DFT results

AuUSe [P4/nmm] by GGA-PBE -> magnetic moment per atom 1.00 μ_B/atom
BaIrIn2 [Cmcm] by GGA-PBE -> crystallographic density Dx 8.70 g/cm3, ΔE vs. competing phases -1 meV/atom, cohesive energy 3.84 eV/atom, D(EF) 0.51 per eV per atom
cubic BaSrV2O6 [Fm-3m, cubic] by r2SCAN meta-GGA -> volume 11.8 Å3/atom
Gd2CoAlO6 [P21/c] by GGA-PBE -> calculated band gap 1.10 eV
trigonal Ni2Al2Si [P-3m1, trigonal] by GGA-PBE -> heat of formation -0.56 eV/atom
MnTiF6 [Fm-3m] by r2SCAN+U -> magnetic moment per atom 0.00 μ_B/atom
monoclinic ZnMoCl4 [Cm, monoclinic] by r2SCAN+U+rVV10 -> heat of formation -1.16 eV/atom
orthorhombic NaLu2NbO6 [Pnnm, orthorhombic] by HSE06 hybrid DFT -> volume 13.4 Å3/atom
La2O2F [P4/nmm] by r2SCAN+rVV10 -> crystallographic density Dx 5.44 g/cm3, ΔE vs. competing phases 28 meV/atom, cohesive energy 6.75 eV/atom, D(EF) 0.23 per eV per atom
rhombohedral LiNO3 [R-3c, rhombohedral] by PBEsol, Reuss's bound at 300 K -> PBEsol Reuss bulk modulus KR at 300 K 31.4 GPa [experiment: bulk modulus 40 GPa]
triclinic RbFe4Nb3O12 [P1, triclinic] by r2SCAN+U -> volume 13.1 Å3/atom
cubic NaLi2Sb [Fm-3m, cubic] by GGA-PBE -> volume 20.0 Å3/atom
tetragonal Ta2Ru5SnB2 [P4/mbm, tetragonal] by GGA-PBE -> heat of formation -0.44 eV/atom
tetragonal CrVO5 [P4/n, tetragonal] by r2SCAN+U -> magnetic moment per atom 0.00 μ_B/atom
La3Tl [Pm-3m], no spin by r2SCAN meta-GGA -> heat of formation -0.32 eV/atom
orthorhombic LaNiC2 [Amm2, orthorhombic] by GGA-PBE -> volume 14.0 Å3/atom